BaSrAg2Te2F2 in P4mm, Sr vacancy defect, at the chemical potential limit most favorable to the defect by r2SCAN with HSE06 band edges (remark: further charges may be stable) → defect formation energy at mid-gap -0.14 eV
Sr2MnMoO6 in I4/m, (101)-oriented surface, top layer half a plane of Mn, then O by r2SCAN+U → computed electronic band gap of the surface 0.62 eV
ZnSO4·H2O in C2/c, (010)-oriented surface, top layer 2 O, then 2 H, from the bulk band edges by HSE06 → electron affinity 2.84 eV
HgTe in P3_221, Hg self-interstitial by DD-RSH-CAM (remark: further charges may be stable) → trap level Et − Ev (2+/1+) 0.92 eV, trap depth Ec − Et (2+/1+) 0.02 eV, trap level Et − Ev (1+/0) 0.94 eV, trap depth Ec − Et (1+/0) 0.00 eV
alpha-CaF2, La–O complex (La_{Ca}–O_{F}) by r2SCAN (remark: the host may rearrange around La_Ca–O_F(-2); the host may rearrange around La_Ca(-1)) → Eb for La_{Ca}^{1-} + O_{F}^{1-} ⇌ (La_{Ca}–O_{F})^{2-} (positive = bound) 0.08 eV
ScAlN2 in Pmc2_1, N self-interstitial by r2SCAN with HSE06 band edges → zero-phonon line (ZPL) for electron capture at q = 0 2.44 eV, lattice relaxation energy for electron capture by the 0 charge state 0.81 eV, mean phonon energy ħω for electron capture at q = 0 76 meV, lower bound on the Huang–Rhys factor S for electron capture in charge state 0 10.6, classical electron capture barrier ΔEb (initial charge 0) 0.82 eV, peak emission energy Eem for electron capture at charge 0 (if radiative) 1.63 eV
In0.111Al0.889Sb in F-43m, randomly mixed alloy by r2SCAN+rVV10 → ΔEf -0.23 eV per atom
HfFeSi in Pnma, (100) surface, ending in Hf over Hf by r2SCAN → workfunction 3.72 eV
y-Y2Si2O7, substitutional Zr impurity at the Y site, at the chemical potential limit most favorable to the defect by r2SCAN with HSE06 band edges (remark: further charges may be stable) → defect formation energy at mid-gap 0.06 eV
monoclinic NaSbS2 in C2/c, Sb on Na's site by HSE06 (remark: further charges may be stable) → trap level Et − Ev (2+/1+) 1.48 eV, trap depth Ec − Et (2+/1+) 0.10 eV, trap level Et − Ev (1+/0) 1.55 eV, trap depth Ec − Et (1+/0) 0.02 eV
BaMgBiF in P4/nmm, substitutional O impurity at the F site, at the chemical potential limit most favorable to the defect by r2SCAN+rVV10 with HSE06 band edges → defect formation energy at mid-gap 1.63 eV
bcc Ta in Im-3m, diffusion of interstitial B by r2SCAN → barrier to long-range migration in three dimensions 1.05 eV
rock-salt ScN in Fm-3m, interstitial H by r2SCAN with HSE06 band edges → trap level Et − Ev (1+/0) 0.92 eV, trap depth Ec − Et (1+/0) 0.00 eV
CaMgSnO4 in Imma, (001)-oriented surface, top layer Ca, then 2 O, from the bulk band edges by r2SCAN → ionisation energy 5.07 eV
CuAu-I ordered InGaAs2, Be–Zn complex (Be_{Ga}–Zn_{Ga}), atomically ordered alloy by HSE06 → Eb for EF at the VBM (positive = bound) -0.26 eV, Eb for EF at midgap (positive = bound) -0.26 eV, Eb for EF at the CBM (positive = bound) -0.26 eV, Eb for neutral defects (positive = bound) -0.26 eV
YCuHfS4 in Imma, (001)-oriented surface, top layer Cu, then 2 S, from the bulk band edges by HSE06 → ionisation energy 5.70 eV
Ag2TiO3 in C2/c, (31-1)-oriented surface, top layer half a plane of O, then half a plane of O and Ag by r2SCAN → γ_surf 0.54 J/m^2
Ag2PdF4 in I4/mmm, (213)-oriented surface, top layer F (out of AgF2), then AgF (out of AgF2) and Pd by r2SCAN → outward displacement of the outermost F atoms relative to the slab centre -0.17 angstrom
Ba6Pt2As in C2/m by r2SCAN+rVV10 → net magnetization 0.05 μB/atom
ZrSiS in P4/nmm, (001) surface, ending in S over Zr by r2SCAN → outward displacement of the outermost S atoms relative to the slab centre 0.06 angstrom
Tl6TeO6 in R-3, (10-11)-oriented surface, top layer Tl, then TlO, from the bulk band edges by r2SCAN → electron affinity 2.74 eV
CaGa2As2 in P6_3/mmc, (10-10)-oriented surface, top layer Ga (out of GaAs), then As (out of GaAs) and Ca by r2SCAN → mean of the two principal surface stresses (tension positive) 0.6 N/m
Cu5Sn2Te7 in C2, (100)-oriented surface, top layer Te, then Te and, on the other side, top layer Cu, then CuTe by r2SCAN+rVV10 → mean surface excess energy per unit area 0.60 J/m^2, mean surface stress (fxx + fyy)/2 (tension positive) 0.9 N/m
stibnite Sb2S3 in Pnma, interstitial S, in the growth that favours it most by r2SCAN+rVV10 with HSE06 band edges (remark: further charges may be stable) → defect formation energy at mid-gap 0.98 eV